First-principles data

Compound	Space group	Functional	Magnetic moment [μB/atom]
Au1 Te6 V2	C2/m	r²SCAN+rVV10	0.00
Cl9 Fe3 Li1	Cc	r²SCAN+U+rVV10	0.00
C5H9Cl5MoNO2	P21	r²SCAN+rVV10	0.04
Li3 Pu2 S6 Zr1	C2/m	r2SCAN	0.92
Cl6 Fr2 Na1 Np1	Fm-3m	r²SCAN+rVV10	0.40
MgMn2FeC	P4/mmm	r2SCAN	0.00
Pd4AgAu	P2/c	r2SCAN	0.09
Cl6 Li1 Mg1 Mo1	P-31c	r²SCAN+U	0.00
Cs1 S5 Sc1 U1	Cmcm	r²SCAN+rVV10	0.00
NiP2TeO9	Pnma	r²SCAN+U	0.00
Li1 Mn3 O8 Zn2	C2/m	r²SCAN+U	0.71
Ag2 Br6 Cu1 Pd1	P1	r²SCAN+rVV10	0.00
Br6 In1 Li1 Pa1	P-31c	r²SCAN+rVV10	0.11
Ga3 Rh1 Ti4	P4/mmm	r2SCAN	0.06
Cu1 Ni1	Pmma	r2SCAN	0.00
Al3 Hf2 Pt1	P63/mmc	r2SCAN	0.00
La1 Li3 Pu2 S6	C2/m	r2SCAN	0.00
K3 O8 Pa1 V2	C2/m	r2SCAN	0.00
Mg2MnPd8	C2/m	r2SCAN	0.00
Tl4Y3PuTe8	R-3m	r²SCAN+rVV10	0.00
Ge1 Rh1 V1	Pnma	r2SCAN	0.00
Li3Sr3Ni4N4	Immm	r2SCAN	0.00
Fe1 Lu1 Rb1 S3	P21/m	r²SCAN+rVV10	0.00
Mn2 Zr1	P63/mmc	r2SCAN	0.00
Cu2 Ni2 Pt5	C2/m	r2SCAN	0.36
Ce2 Cu1 Rb1 Te4	Cmcm	r²SCAN+rVV10	0.00
C12H14Fe2N4O4S2	P-1	r²SCAN+rVV10	0.00
Cr8 Nb3 Ti1	P3m1	r2SCAN	0.01
cubic LaMnO3	-	r²SCAN+U	0.80
Hf4 Mn1 Pd3	P4/mmm	r2SCAN	0.00
Mo1 Pt9 Sc2	P4/mmm	r2SCAN	0.00
RbCu2SnCl8	P-1	r²SCAN+U+rVV10	0.00